Calculated properties

| formula | case | method | remark | result |
|---|---|---|---|---|
| cobalt atom in place of scandium at the Σ5 [001](210) symmetric tilt grain boundary in L12 Al₃Sc | one solute atom per 1.12 nm² | RPBE | not checked against measurements; the solute relaxes over 1 Å off that site | segregation energy from a substitutional site in bulk Al3Sc (negative if bound) (most stable site) -0.92 eV |
| Al substituting for Sc at the coincidence interface of Al3Sc(111) with N-terminated WC-type TaN(0001) | one antisite atom per 0.87 nm², matched at 1:4 surface cells, rotated by 0°, TaN strained by -1.6% and -1.6% | PBEsol | not checked against measurements; an idealized interface, with no sites tried inside the TaN | segregation energy from a substitutional site in bulk Al3Sc (negative if bound) (most stable site) -0.90 eV |
| Cl substituting for Sc at the coincidence interface of Al3Sc(111) with O-terminated α-quartz SiO2(0001) | substituting on the most open Sc site, one solute atom per 0.87 nm², matched at 3:4 surface cells, rotated by 30°, SiO2 strained by 1.7% and 1.7% | r²SCAN | not checked against measurements; an idealized interface, with no sites tried inside the SiO2; the partner has distorted; a lower structure may exist; the solute relaxes over 1 Å off that site | segregation energy from a substitutional site in bulk Al3Sc (negative if bound) -3.24 eV |
| substitutional Si on Sc sites at the Al₃Sc(111)/TiN(111) interface (N-terminated TiN) | one solute atom per 0.87 nm², matched at 1:4 surface cells, rotated by 0°, TiN strained by -3.4% and -3.4% | PBEsol | not checked against measurements; an idealized interface, with no sites tried inside the TiN | segregation energy from a substitutional site in bulk Al3Sc (negative if bound) (most stable site) -0.71 eV |